Simulation summary

The reaction NH2* + H* → NH3(g) (recombinative desorption) at two neighbouring top atoms (In-NH2 and In-H) on H/InN(0001), with the reaction site excluded from the H coverage (H adatoms at 0.75 per surface atom, 1.30 nm² cell) was studied in transition-state theory on rev-vdW-DF2//r²SCAN+rVV10 (remark: r2SCAN+rVV10 missed its lab check on barriers; the surface rearranged as it relaxed), where its decadic logarithm of the kinetic constant for passing over the barrier, k in s⁻¹, at 400 °C equals 5.6, its decadic logarithm of the kinetic constant for passing over the barrier, k in s⁻¹, at 550 °C equals 7.1 and its decadic logarithm of the kinetic constant for passing over the barrier, k in s⁻¹, at 700 °C equals 8.2.
cleavage of Hf-O in Hf(OH)3-OTi(OH)3 (cluster model for doped/mixed HfO2) by H3PO4, in water (with 3 extra explicit water molecules and 1 M etchant, route where the new group first attaches to the metal) was studied in LC-ωPBE-D3(BJ)/SMD//B3LYP-D4 (remark: this method missed its lab check; the change with temperature is unreliable; the metal has fewer neighbors than in many solids, so may react far more easily than its film; the metal may hold too few waters; ωB97M-V's barriers on metals are below measured ones; forms with a further bridge, which can be much lower, were left out), where its base-10 logarithm of the per-bond Eyring rate in s⁻¹ at 80 °C and an etchant concentration of 1 mol L⁻¹ equals 3.1 and its base-10 logarithm of the per-bond Eyring rate in s⁻¹ at 160 °C and an etchant concentration of 1 mol L⁻¹ equals 4.6.
a shorted MIM capacitor with a wurtzite AlN(0001) dielectric and Ni(001) electrodes (8 cation layers, fcc nickel pseudomorphic to the film, single ferroelectric domain, abrupt junctions) was studied in r²SCAN+rVV10 (remark: not checked against measurements), where its lowest eigenvalue of the in-plane strain tensor of the electrode matched to the film (tension positive) equals -5.8 % and its algebraically larger principal strain of the electrode made commensurate with the film (compression negative) equals -2.1 %.
a silicon vacancy close to the interface between a SiO2 overlayer and 4H-SiC(1-100) (4H-SiC side of interface 2, depth 5.6 Å, site with 4 C neighbors) was studied in TASK (remark: one site in one model; the defect moves or rebonds away from this site; the same calculation in HSE06 missed its lab check), where its Et − Ev (+2/+1), 4H-SiC equals 1.02 eV and its Et − Ev (+1/-1), 4H-SiC equals 1.38 eV.
an isolated Sb adatom at a close-packed step edge of Nb(110) was studied in transition-state theory on RPBE with PBEsol's prefactor (remark: the same calculation in r2SCAN+rVV10 missed its lab check on barriers; the slab's magnetism may be an artefact), where its Γ_hop per path for step descent at 25 °C equals 7.1e-05 s⁻¹, its Γ_hop per path for step descent at 100 °C equals 0.14 s⁻¹, its Γ_hop per path for step descent at 250 °C equals 840 s⁻¹ and its Γ_hop per path for step descent at 400 °C equals 100000 s⁻¹.
Within r²SCAN+rVV10, the band of the Mo-C stretch of C bonded to three Mo, O and Ru (one mode per cell) at the reacting site after the step Ru(dmbd)(CO)3 → Ru(dmbd)(CO)2* + CO* (dmbd = 2,3-dimethylbutadiene) on Mo(110) (clean) (1.1 nm² supercell) (remark: such values missed their lab check in r2SCAN+rVV10; the product may have lower forms) is found to have a harm. freq. of 475 1/cm and a harmonic freq. (deuterated, H → D) of 479 1/cm.
Rh on Ti's site in rutile TiO2 in P42/mnm (charge +1, spin 1, about Cs symmetry, nucleus: O with 3 Ti at 1.93 to 1.98 Å, 3.53 Å from the atom with the most spin, mean of 2 alike) was studied in DFT-HSE06, where its isotropic ¹⁷O hyperfine constant A_iso equals -1.39 MHz, its anisotropic part b of the ¹⁷O hyperfine interaction (A∥ = a_iso + 2b) equals -0.67 MHz, its eQV_zz/h at the ¹⁷O nucleus equals 1.89 MHz, its quadrupole asymmetry parameter equals 0.59, its site spin magnetisation (Voronoi-cell integration) equals 0.011 electrons and its p-orbital spin population in the atom's PAW sphere equals 0.010 electrons.
A C atom (bonded to N and 2 C, and to La of the surface) of intact adsorbed aniline on clean (0001) surface of hexagonal La2O3 (areal coverage of 0.83 per square nanometer) was studied in r²SCAN ΔSCF on r²SCAN+rVV10 geometries (remark: not checked against measurements; a little less sure, as it converged slowly), where its C 1s CLS (ref. C bonded to N and 2 C in gaseous aniline) equals -0.38 eV and its final-state (screening) part of the C 1s shift (relative to C bonded to N and 2 C in gaseous aniline) equals -1.19 eV.
An ordered monolayer of the carboxylic acid C7H6O2 (R-COOH → RCOO* + H*, R = phenyl, H* on a surface anion) on uncovered (10-10) surface of hexagonal wurtzite-type ZnO (2-molecule cell, 3.98 molecules/nm²) was studied in rev-vdW-DF2 (remark: this kind of calculation missed its lab check; such tilts were far too large), where its mean polar angle of the tail axes w.r.t. the surface normal equals 33 degrees.
Within PBE0-D3(BJ)/SMD//B3LYP-D4, the aqueous cleavage of the Si-C bond of SiH-CH2 at a corner of the cage Si4(CH2)6, whose other corners bear H (a cluster model of SiC) by acid hydrolysis with H3O⁺ (1 M etchant, +3 explicit H2O, dissociative route) (remark: this method missed its lab check; the change with temperature is unreliable; probably too high, as the hydronium must stay beside the bond) is found to have a base-10 logarithm of the per-bond Eyring rate in s⁻¹ at 80 °C and an etchant concentration of 1 mol L⁻¹ of -14.2 and a base-10 logarithm of the per-bond Eyring rate in s⁻¹ at 160 °C and an etchant concentration of 1 mol L⁻¹ of -10.8.
Within ωB97M-V//ωB97X-D3(BJ), the gas-phase dissociation GaCpMe2⁻ → GaCpMe + CH3⁻ (remark: not checked against measurements) is found to have a dissociation energy (T = 0 K) of 3.17 eV.
Within r²SCAN with HSE06 band edges, C_Ga in ordered Ga0.25Al0.75P in No. 215 (ordered alloy) (remark: a charge may not be stable; this method missed its lab check) is found to have a (0/+) defect level above the top of the valence band of 1.62 eV, a (0/+) defect level below the bottom of the conduction band of 0.68 eV, a (-/0) defect level above the top of the valence band of 1.78 eV and a (-/0) defect level below the bottom of the conduction band of 0.52 eV.